Simulation summary

## anatase polymorph of TiO₂, (112) film at +3% biaxial strain, space group C2/c, the ideal anatase cell's axes a ≤ b
PBEsol on r2SCAN+rVV10 geometries results
remark: not checked against measurements
mean Z*aa(Ti): 6.50 e
bb component of the Born effective charge tensor averaged over Ti sites: 6.50 e
mean Ti Born charge Z* parallel to the c axis: 5.76 e
mean Z*aa(O): -3.25 e
bb component of the Born effective charge tensor averaged over O sites: -3.25 e
mean O Born charge Z* parallel to the c axis: -2.88 e

## pristine cobalt (0001) substrate, surface Co atom (bonded to 9 Co, and to C and N of the adsorbate; level with the adsorbate-free surface's top heavy atom) beside the adsorbed product of the step aniline → NHPh* + H* (aniline dissociates at a bond to H), coverage 1.19 per nm²
r2SCAN ΔSCF on r2SCAN+rVV10 geometries results
remark: its lab check passed, but had no case like this; its calibration, in a metal, may not carry over; the product may have lower forms; about the mean of a spin-split line
BE(Co 2p3/2) relative to the Fermi edge with single-line experimental calibration: 778.35 eV

## Si at the Σ17 (410)[001] symmetric tilt grain boundary in fcc Cu, substituting for Cu, 1.26 solute atoms per nm²
LAK + Landauer transport results
remark: the same calculation in r2SCAN missed its lab check on pure metals' clean boundaries; may not be converged
change in specific resistance relative to the clean grain boundary: 0.052 fΩ m²
ASR (area-specific resistance): 0.186 fΩ m²
mean electron reflectivity: 17.4 %
conductance per area from the Landauer formula: 0.9358 ×10¹⁵ S/m²

## free-standing (010) slab of polar orthorhombic (Pca21) ZrO₂ with 4 cation layers, polar axis c, in-plane lattice relaxed, with areas as cut, bare
HSE06 on r2SCAN+rVV10 geometries results
remark: this method missed its lab check; the k-mesh can miss a band edge
ionisation potential from the bulk valence band maximum averaged over the two faces: 8.57 eV

## glassy Ga₂O₃, O atom (bonded to 3 Ga; 3.83 Å from the defect) at an O vacancy holding one H (charge +1; as H on metal; the missing O was bonded to 3 Ga; nearest metals Ga at 1.7 Å, Ga at 2.0 Å, Ga at 2.0 Å, Ga at 2.9 Å and Ga at 3.1 Å)
r²SCAN results
remark: such values missed their lab check; a learned potential made the glass
¹⁷O quadrupolar coupling constant C_Q: 4.71 MHz
electric field gradient asymmetry parameter: 0.43

## AlH₂(hfac) on Rh(111), hfac: hexafluoroacetylacetonate
detailed balance with unit sticking on RPBE//rev-vdW-DF2 results
remark: the same calculation in rev-vdW-DF2 missed its lab check on binding energies; some starts fell apart, so it may be short-lived
log10 k_des (s⁻¹) at 200 °C: 11.3
log10 k_des (s⁻¹) at 300 °C: 12.8
log10 k_des (s⁻¹) at 400 °C: 13.7

## bare m-HfO₂(1̄11) surface, etch step SOCl2(g) → Cl (on 1 Hf) + SOCl (on 2 Hf and 1 O) (SOCl2 breaking its S-Cl bond), 1.31 nm² cell
RPBE//r2SCAN+rVV10 results
remark: not checked against measurements
ΔE from the separated reactants to the product: -1.14 eV

## MoHCl⁻ formation by electron attachment to gas-phase Mo(O)HCl with loss of a neutral oxygen atom
CCSD(T)//ωB97X-D3(BJ) results
remark: not checked against measurements; some of this molecule's thresholds have a large triples correction
reaction threshold energy from thermochemistry at 0 K: 4.95 eV

## one V atom on free-standing monolayer 1T-SnS2 with two S vacancies, one in each face and as close as they can be
r2SCAN+rVV10 results
remark: not checked against measurements; may not be converged; a trap on the path costs more to leave; assumes that the spin changes freely
ΔE‡ for passage through the sheet, relative to the landing site: 1.17 eV

## copper dialuminide [#140], Ni diffusing by the vacancy mechanism, on Al's site, paired with a vacancy of Al
r²SCAN results
remark: not checked against measurements
solute–vacancy binding enthalpy at 0 K (positive when the pair is bound): 0.18 eV

## Ta [Im-3m], under a constant hydrostatic tension of 2 GPa, in tension along [100], other stresses relaxed, stress and strain counted from the hydrostatic state
RPBE results
true stress σ at a tensile strain of 15%: 11.7 GPa
true stress σ at a tensile strain of 16.6%: 11.9 GPa
true stress σ at a tensile strain of 17.5%: 11.8 GPa
true stress σ at a tensile strain of 18.1%: 11.7 GPa
true stress σ at a tensile strain of 18.8%: 11.3 GPa
true stress σ at a tensile strain of 20%: 10.5 GPa

## gas-phase dissociation GaMe(PH3) → Ga(PH3) + CH3
B2GP-PLYP-D3(BJ)//ωB97X-D3(BJ) results
remark: not checked against measurements
0 K bond dissociation energy: 2.53 eV